Calculated properties

crystal & case & method & reciprocal of the direction-averaged inverse hole effective mass [m_e] \\
\hline
ScGeBiTe₄ & 2D sheet, biaxial in-plane strain ε = +1% & DFT (LDA) & 0.522 \\